Computed values

Task: estimate the HSE06-D3(BJ)//r2SCAN+rVV10 result for the etch step (*O)2SiF2 + HF(g) + MeOH(g) → (*O)SiF3 + *OH + CH3OH(g) (HF breaking the Si-O back bond, with MeOH as the proton's relay; once the site has reacted with 1 HF) on amorphous SiO2 surface bearing 4.1 OH per square nanometer (Si site with initial bond lengths Si-F 1.57, 1.58 Å and Si-O 1.60, 1.61 Å, breaking the 1.61 Å bond, 1.45 nm² cell) (remark: not checked against measurements; one patch of a glass that a learned potential made; one site of one small amorphous model; the surface is metastable, as it has a lower form).
Answer: co-adsorption energy of the two reactant molecules (negative if bound) -1.54 eV, ΔE (separated reactants → separated products) -0.56 eV, energy of the adsorbed products relative to the separated reactants -1.18 eV and E_des of the gaseous product 0.62 eV